At the r2SCAN meta-GGA level, the amorphous-SiO₂/mostly crystalline HfO₂ interface with an oxide layer of Sr and Ba in a 75:25 ratio (remark: a learned potential made the glass) shows a ΔVth of -1.080 V, a thickness added by the inserted layer of 2.668 Å and a formation energy E_f per cation (crystalline oxide reference) of -1.168 eV. According to r2SCAN meta-GGA, the largely disordered Zr₃Pt/a-Al₂O₃ interface, with 4.5 O/nm² at the interface (remark: a learned potential made the glass; this method failed its lab check) has an effective work function of the metal on the dielectric of 3.604 eV.